- CrNiIr2 in I4/mmm: r²SCAN zz component of the Ir electric-field-gradient tensor in its principal axis system 13.6 ×10²¹ V/m², η of the EFG at Ir 0.00, absolute value of the nuclear quadrupole coupling constant of iridium 269 MHz, highest-frequency Ir NQR line 134 MHz
- MgHgSi2P4 in I-4: r²SCAN zz component of the Hg electric-field-gradient tensor in its principal axis system 11.7 ×10²¹ V/m², η of the EFG at Hg 0.00
- BaCuIrO₅ in C2/c, monoclinic: r2SCAN+U zz component of the Ir electric-field-gradient tensor in its principal axis system 11.6 ×10²¹ V/m², η of the EFG at Ir 0.47, absolute value of the nuclear quadrupole coupling constant of iridium 229 MHz, highest-frequency Ir NQR line 118 MHz
- Hg₃SiTe₂F₆ in C2/m, monoclinic: r2SCAN+rVV10 zz component of the Si electric-field-gradient tensor in its principal axis system 0.26 ×10²¹ V/m², η of the EFG at Si 0.36
- Hg(AsF6)Br in P1: r2SCAN+rVV10 zz component of the Hg electric-field-gradient tensor in its principal axis system -30.9 ×10²¹ V/m², η of the EFG at Hg 0.28, absolute value of the nuclear quadrupole coupling constant of mercury 289 MHz, highest-frequency Hg NQR line 146 MHz
- SrPtGa₂ in Cmcm, orthorhombic: r²SCAN zz component of the Pt electric-field-gradient tensor in its principal axis system 15.9 ×10²¹ V/m², η of the EFG at Pt 0.42
- Ba₈Pd₂Pt in C2/m, monoclinic: r²SCAN zz component of the Pt electric-field-gradient tensor in its principal axis system -8.81 ×10²¹ V/m², η of the EFG at Pt 0.35
- TaIr₂Zn in I4/mmm, tetragonal: r²SCAN zz component of the Ta electric-field-gradient tensor in its principal axis system -5.67 ×10²¹ V/m², absolute value of the nuclear quadrupole coupling constant of tantalum 435 MHz, highest-frequency Ta NQR line 93.1 MHz, zz component of the Ir electric-field-gradient tensor in its principal axis system 11.0 ×10²¹ V/m², η of the EFG at Ir 0.00